Simulation summary

According to HSE06 hybrid DFT, monoclinic calcium molybdenum oxide [C2/m] has an ε_∞ of 2.80, a min. optical phonon freq. (Γ point) of 24 cm-1 and a highest Γ-point phonon frequency including LO–TO splitting of 1023 cm-1.
At the HSE06, on the structure from r2SCAN level, rhombohedral VCaO2 [R-3m] shows an ε_∞ of 4.56.
According to HSE06, on the structure from r2SCAN+U+rVV10, orthorhombic WY3O7 [Cmcm] has an ε_∞ of 4.21.
According to r2SCAN meta-GGA, rhombohedral Ta2Cr2O11 [R-3m] has an ε_∞ of 4.54, a min. optical phonon freq. (Γ point) of -26 cm-1 and a highest Γ-point phonon frequency including LO–TO splitting of 1102 cm-1.
According to r2SCAN meta-GGA, monoclinic silicon(IV) sulfide [P21/c] has an ε_∞ of 4.36.
At the r2SCAN meta-GGA level, Cd2Nb2O7 [Fd-3m] shows an ε_∞ of 5.84, a min. optical phonon freq. (Γ point) of -104 cm-1 and a highest Γ-point phonon frequency including LO–TO splitting of 889 cm-1.
According to r2SCANh, Zn2SnSiAs4 [I-4] has an ε_∞ of 11.01, a min. optical phonon freq. (Γ point) of 75 cm-1 and a highest Γ-point phonon frequency including LO–TO splitting of 393 cm-1.
According to r2SCANh, orthorhombic potassium tetrabromoindate [Pnna] has an ε_∞ of 2.84, a min. optical phonon freq. (Γ point) of 18 cm-1 and a highest Γ-point phonon frequency including LO–TO splitting of 253 cm-1.
At the r2SCANh level, rhombohedral HfCaN2 [R-3m] shows an ε_∞ of 7.37, a min. optical phonon freq. (Γ point) of 129 cm-1 and a highest Γ-point phonon frequency including LO–TO splitting of 641 cm-1.
At the HSE06 hybrid DFT level, calcite-type iron(III) borate shows an ε_∞ of 4.42, a min. optical phonon freq. (Γ point) of 220 cm-1 and a highest Γ-point phonon frequency including LO–TO splitting of 1394 cm-1.
According to HSEsol, orthorhombic Al2InN3 [Cmc21] has an ε_∞ of 4.84, a min. optical phonon freq. (Γ point) of 134 cm-1 and a highest Γ-point phonon frequency including LO–TO splitting of 864 cm-1.
At the r2SCAN meta-GGA level, corundum-type Ta2Mg4O9 shows an ε_∞ of 3.59, a min. optical phonon freq. (Γ point) of 77 cm-1 and a highest Γ-point phonon frequency including LO–TO splitting of 818 cm-1.